DFT results

hybrid DFT (HSE06) gives O vacancy with added F near the amorphous La$_{2}$O$_{3}$/amorphous SiO$_{2}$ interface (a-La$_{2}$O$_{3}$ side of interface 1, d = 6.1 Å) (remark: one site in one model; a metastable level; includes a wider rearrangement of the stack; this method missed its lab check) a transition level above valence band of amorphous La2O3 (+2/+1) of 0.88 eV.